LAK on r2SCAN geometries gives a Zn atom (bonded to 4 O; 3.48 Å from the defect) at an O vacancy holding two H (charge 0; as two H on metals; the missing O was bonded to 2 In, 1 Ga and 1 Zn; nearest metals Ga at 1.7 Å, Zn at 2.1 Å, In at 2.5 Å, In at 2.8 Å and Ga at 2.9 Å) in low-density amorphous structure of InGaZnO4 at 5.53 grams per cubic centimetre (remark: such values missed their lab check; a learned potential made the glass) a quadrupole coupling C_Q of ⁶⁷Zn of 24.0 MHz.

r²SCAN gives a Zn atom (bonded to 4 O; 3.52 Å from the defect) at interstitial H (charge -1; as H on metal; nearest metals Zn at 1.6 Å, Zn at 1.9 Å, Zn at 2.6 Å, Ga at 2.8 Å and Zn at 3.2 Å) in amorphous multicomponent oxide with In, Ga and Zn cations in a mole ratio of 1:1:2 (remark: such values missed their lab check; a learned potential made the glass; usually not the lowest form at this charge) a quadrupole coupling C_Q of ⁶⁷Zn of 26.3 MHz and a field-gradient asymmetry η of 0.18.